First-principles data

compound, symmetry, functional, result, observed
Y2TiO5, Cmc21, HSE06, calculated lowest direct bandgap 5.13 eV; calculated band-gap energy (incl. SOC) 5.08 eV, -
AgIn2AsS2, Cc, G₀W₀@r²SCAN (with r²SCAN's spin-orbit coupling added), "calculated min. direct gap (G0W0, incl. SOC) 0.96 eV; calculated offset of the smallest direct gap above the band gap in G0W0 with SOC 0.00 eV", -
CsZr2(AsO4)3, R-3c, evGW0, calculated energy gap 7.94 eV, -
indium gallium zinc oxide, P21/m, HSE06, calculated energy gap 2.86 eV, ZnInGaO4 (phase not stated): band gap = 3.4 eV